Computed values

When a neutral Ir vacancy (site 4 of 5) in Hf3TiIr12 (space group P4/mmm) (32-atom cell, from the pure elements) is calculated with MACE-MPA-0 (machine-learned potential), the formation energy is 2.48 eV.
We ran PET-MAD-S 1.6 (machine-learned potential) on V(As)⁰ (4-fold site) in La₂Rh₄AuAs₃ (lanthanum rhodium gold arsenide) (space group P4̄m2, tetragonal) (30-atom cell, from the pure elements) and found that its formation energy is 1.67 eV.
When V(Al)⁰ in Pb₂AlTaO₆ (lead aluminum tantalum oxide) (space group R3̄, rhombohedral) (40-atom cell, from the pure elements) is calculated with r2SCAN, the formation energy is 12.35 eV.
When V(Cu)⁰ (site 1 of 2) in TiCu₃S₄ (titanium copper sulfide) (space group I4̄2m, tetragonal) (32-atom cell, from the pure elements) is calculated with PBEsol, the formation energy is 1.43 eV.
We ran HSE06 on Ni(Sc)⁰ (6-fold site) in Sc₃Ni₄P₄ (scandium nickel phosphide) (space group C2/m, monoclinic) (33-atom cell, from the pure elements) (remark: doubtful: it includes the strain energy of another functional's geometry) and found that its formation energy is 3.75 eV.
We ran PBEsol+D3(BJ) on Si(Ge)⁰ in Zn₂GeSiN₄ (space group I4̄2m, tetragonal) (40-atom cell, from the pure elements) (remark: doubtful: it includes the strain energy of another functional's geometry) and found that its formation energy is -2.23 eV.
When a neutral Re interstitial in Hf9Re4O3 (space group P63/mmc) (32-atom cell, from the pure elements) is calculated with PET-OMAD-S (machine-learned potential), the formation energy is 0.89 eV.
We ran LDA on Oᵢ⁰ in ordered CdS₀.₅Se₀.₅ (space group R3m, rhombohedral) (48-atom cell, from the pure elements) (remark: doubtful: it includes the strain energy of another functional's geometry) and found that its formation energy is -0.65 eV.
We ran r2SCAN+SOC on V(Bi)⁰ (site 1 of 2) in Bi₃InTe₆ (bismuth indium telluride) (space group Cmc2₁, orthorhombic) (40-atom cell, from the pure elements) (remark: doubtful: it includes the strain energy of another functional's geometry) and found that its formation energy is 0.81 eV.
We ran PBEsol on a neutral Rb vacancy in Rb2Zn3O4 (space group C2/c) (36-atom cell, from the pure elements) and found that its formation energy is 2.75 eV.
We ran HSE06 on a neutral Ca vacancy (12-fold site) in Ca5Ag (space group C2/m) (36-atom cell, Ca-rich) (remark: doubtful: it includes the strain energy of another functional's geometry) and found that its formation energy is 0.96 eV.
We ran rev-vdW-DF2 on V(C)⁰ (next to 3 Mo and 3 W) in ordered W₀.₇₅Mo₀.₂₅C (space group P6̄m2, hexagonal) (32-atom cell, from the pure elements) (remark: doubtful: it includes the strain energy of another functional's geometry) and found that its formation energy is 2.78 eV.